Calculated properties

monoclinic Cu₂AlSe₃ (Cc) was studied in HSE, where its calculated density equals 5.03 g/cm3 and its ΔE vs. competing phases equals 51 meV atom⁻¹.
rhombohedral Fe₅Co₄Ge (R-3m) was studied in r²SCAN, where its modulus of rigidity equals 113 GPa and its elastic modulus equals 287 GPa.
monoclinic HfSnO₄ (P2/c) was studied in r²SCAN (remark: without LO-TO splitting), where its highest Γ-point phonon frequency equals 761 cm-1.
Within r²SCAN, tetragonal Nb₃As (P4₂/n) is found to have a width of the hyperbolic energy window of 0.00 eV, a chroma √(a*² + b*²) of 2, a CIELAB lightness of 80, a CIELAB a* of 0.00, a b* value of 2 and a lowest plasma energy ħω_p over all polarisations of 1.94 eV.